First-principles data

When Ce2SCl4 (C2/c) is calculated with r2SCAN+U, the ΔEf is -2.67 eV per atom.
We ran r2SCAN+rVV10 on HgRb₂Se₈U₃ (P1, #1) and found that its ΔEf is -1.26 eV per atom.
We ran r2SCAN+rVV10 on AgBiCl₆Pb (P-31c, #163) and found that its ΔEf is -1.15 eV per atom.
When AgBrCaSe (R-3m, #166) is calculated with r2SCAN+rVV10, the ΔEf is -1.47 eV per atom.
We ran DFT-r2SCAN on MgAlF5 (Immm) and found that its ΔEf is -3.81 eV per atom.
We ran DFT-r2SCAN on Pt5Al (Cmmm) and found that its ΔEf is -0.49 eV per atom.
We ran DFT-r2SCAN on SrNiSi (C2/m) and found that its ΔEf is -0.54 eV per atom.
We ran r2SCAN+rVV10 on Tl2MgBr8 (C2/c) and found that its ΔEf is -0.84 eV per atom.